Simulation summary

ScInTa2O8 (P2) was studied in RPBE (remark: doubtful: it includes the strain energy of another functional's geometry), where its mixing energy relative to InTaO4 and ScTaO4 in the P2/c structure equals 4.507 meV/atom.